- V7Rh in I4/mmm, -1% biaxial strain in the (001) plane: r2SCAN meta-GGA mean in-plane normal stress in the tension-positive convention -3.636 GPa
- Ag5Au2 in I4/mmm, -2% biaxial strain in the (100) plane: GGA-PBEsol mean in-plane normal stress in the tension-positive convention -4.344 GPa
- Cu<sub>4</sub>Al in P2<sub>1</sub>3, cubic, +1% (001) biaxial strain: r2SCAN meta-GGA mean in-plane normal stress in the tension-positive convention 1.697 GPa
- Li<sub>4</sub>OBr<sub>2</sub> in I4/mmm, tetragonal, under biaxial strain of +2% in the (110) plane, other dimensions fixed: r2SCAN meta-GGA mean in-plane normal stress in the tension-positive convention 1.505 GPa
- Ga<sub>2</sub>TeSe in Ima2, orthorhombic, +1.5% (001) biaxial strain: rMS-RPBEl mean in-plane normal stress in the tension-positive convention 0.922 GPa
- BaCu<sub>2</sub>O<sub>2</sub> in I4<sub>1</sub>/amd, tetragonal, -3% (110) biaxial strain: GGA-PBEsol mean in-plane normal stress in the tension-positive convention -3.412 GPa
- InBi (indium bismuthide) in P4/nmm, tetragonal, under biaxial strain of +2.4% in the (110) plane, other dimensions fixed: r2SCAN meta-GGA mean in-plane normal stress in the tension-positive convention 1.360 GPa
- D019 MoIr<sub>3</sub>, under biaxial strain of -1.5% in the (0001) plane, other dimensions fixed: r2SCAN meta-GGA mean in-plane normal stress in the tension-positive convention -14.25 GPa
- CrIr<sub>7</sub> in Fm-3m, cubic, +1.5% (111) biaxial strain: GGA-PBEsol mean in-plane normal stress in the tension-positive convention 11.04 GPa
- Hf<sub>5</sub>RhRu<sub>4</sub> in P4/mmm, tetragonal, +1% (001) biaxial strain: r2SCAN meta-GGA mean in-plane normal stress in the tension-positive convention 4.279 GPa
- Pd<sub>5</sub>PbAs in P4/mmm, tetragonal, -0.8% (001) biaxial strain: r2SCAN meta-GGA mean in-plane normal stress in the tension-positive convention -1.643 GPa
- InAl3S4 in P63mc, +3% biaxial strain in the (0001) plane: r2SCAN+D3(BJ) mean in-plane normal stress in the tension-positive convention 3.697 GPa